Calculated properties

GeTe, sheet
functional: LDA
remark: without LO-TO splitting
highest phonon wavenumber at q = 0 (without LO–TO splitting): 208 cm⁻¹

ordered Sn0.5Ge0.5O2 (P21/c), ε_biax = +0.8% in the (001) plane
functional: PET-MAD-S 1.6 (machine-learned potential)
remark: without LO-TO splitting
highest phonon wavenumber at q = 0 (without LO–TO splitting): 716 cm⁻¹

MoSSe (P63mc), +2.4% biaxial strain in the (0001) plane
functional: LDA
frequency of the lowest Γ-point optical mode (negative values denote imaginary frequencies): 29.15 cm⁻¹

aluminium nitride, sheet, ε_xx = +1.6%, other strain components zero, x ∥ shortest lattice vector
functional: PBE0@PBE
calculated lowest direct band-gap energy E_dir: 5.499 eV

Pt3SSe5 (P3m1), ε_biax = +3% in the (0001) plane
functional: PBE+D3(BJ)
mean atomic volume: 19.6 Å³ per atom

ordered Hg0.8Zn0.2Se (R3m), ε_[0001] = -1%, uniaxial
functional: PBEsol
strain averaged over the two transverse directions: 0.328 %

ordered LiGa0.5Al0.5O2 (C2/m), ε_biax = +1.5% in the (010) plane
functional: PBEsol
direction-averaged hole mass m_h (harmonic mean): 1.138 mₑ
strain energy: 3.264 meV per atom
average in-plane stress (tensile positive): 4.460 GPa

ordered PbZr0.5Ti0.5O3 (P4/mmm)
functional: PBEsol
remark: doubtful
mean atomic volume: 13.2 Å³ per atom

yttrium aluminum nitride YAl5N6 (P-3m1), at a pressure of 8 GPa
functional: PBE0@PBE
calculated E_gap: 2.00 eV

Mn2SnSi (P-6m2)
functional: PBE
remark: doubtful
electronic density of states near the Fermi level (within about 0.4 eV): 0.669 states/eV per atom
spin polarisation in the vicinity of the Fermi level: 11.87 %

ordered Hf0.5Ti0.5O2 (R-3m), at a pressure of 10 GPa
functional: PBEsol
electron effective mass m*: 0.89 mₑ

BiMgReSb (I4/mmm), lattice fixed to that of LiReSbBi
functional: PBEsol
calculated E_gap: 0.00 eV